- monoclinic Sc2Se3 (scandium selenide) [P21/m], T = 600 K: r2SCAN+rVV10 median heat-carrier speed in the least thermally conductive direction 1.6 km s⁻¹, median phonon lifetime (heat-carrying modes, minimum-κ direction) 13 ps
- 2H-MoTe2 [P63/mmc], at 300 K: r2SCAN+rVV10 median heat-carrier speed in the least thermally conductive direction 0.99 km s⁻¹, median phonon lifetime (heat-carrying modes, minimum-κ direction) 93 ps
- T′-Pr2CuO4, T = 600 K: r²SCAN median heat-carrier speed in the least thermally conductive direction 2.1 km s⁻¹, median phonon lifetime (heat-carrying modes, minimum-κ direction) 3.2 ps
- monoclinic YMoN3 (yttrium molybdenum nitride) [C2/c], T = 300 K: r²SCAN median vg of heat-carrying phonons along the κ_max direction 2.4 km s⁻¹, median lifetime of the phonons responsible for heat conduction along the easiest heat-flow direction 8.4 ps
- Ag2Mn(BO3)2 [R-3], at 600 K: r2SCAN+U median heat-carrier speed in the least thermally conductive direction 2.4 km s⁻¹, median phonon lifetime (heat-carrying modes, minimum-κ direction) 3.4 ps
- BaZnOTe [P63mc], at 300 K: r2SCAN+rVV10 median vg of heat-carrying phonons along the κ_max direction 1.4 km s⁻¹, median lifetime of the phonons responsible for heat conduction along the easiest heat-flow direction 16 ps
- 2H β-GaSe, T = 300 K: r2SCAN+rVV10 median heat-carrier speed in the least thermally conductive direction 1.0 km s⁻¹, median phonon lifetime (heat-carrying modes, minimum-κ direction) 82 ps
- Cs2MnSnTe4 [Fddd], at 300 K: r2SCAN+rVV10 median vg of heat-carrying phonons along the κ_max direction 1.0 km s⁻¹, median lifetime of the phonons responsible for heat conduction along the easiest heat-flow direction 4.4 ps
- orthorhombic ScInTe3 (scandium indium telluride) [Cmc21], T = 600 K: r2SCAN+rVV10 median vg of heat-carrying phonons along the κ_max direction 1.3 km s⁻¹, median lifetime of the phonons responsible for heat conduction along the easiest heat-flow direction 11 ps
- rhombohedral MgAl2Se4 (magnesium aluminum selenide) [R-3m], T = 600 K: r2SCAN+rVV10 median heat-carrier speed in the least thermally conductive direction 1.7 km s⁻¹, median phonon lifetime (heat-carrying modes, minimum-κ direction) 49 ps
- monoclinic Ni2PtS6 (nickel platinum sulfide) [C2/m], T = 300 K: r2SCAN+rVV10 median heat-carrier speed in the least thermally conductive direction 1.4 km s⁻¹, median phonon lifetime (heat-carrying modes, minimum-κ direction) 91 ps
- orthorhombic PbLa3VO8 (lead lanthanum vanadium oxide) [Cmcm], T = 300 K: r²SCAN median vg of heat-carrying phonons along the κ_max direction 1.8 km s⁻¹, median lifetime of the phonons responsible for heat conduction along the easiest heat-flow direction 7.1 ps
- monoclinic MnPtS4 (manganese platinum sulfide) [C2/m], T = 300 K: r2SCAN+rVV10 median heat-carrier speed in the least thermally conductive direction 0.73 km s⁻¹, median phonon lifetime (heat-carrying modes, minimum-κ direction) 50 ps
- GaRhSe3 [Pnma], at 600 K: r2SCAN+rVV10 median heat-carrier speed in the least thermally conductive direction 1.3 km s⁻¹, median phonon lifetime (heat-carrying modes, minimum-κ direction) 40 ps
- monoclinic Y2(CN2)3 [C2/m], T = 300 K: r²SCAN median vg of heat-carrying phonons along the κ_max direction 3.4 km s⁻¹, median lifetime of the phonons responsible for heat conduction along the easiest heat-flow direction 8.3 ps
- monoclinic CuPS4 [C2/c], T = 300 K: r2SCAN+rVV10 median vg of heat-carrying phonons along the κ_max direction 4.4 km s⁻¹, median lifetime of the phonons responsible for heat conduction along the easiest heat-flow direction 2.6 ps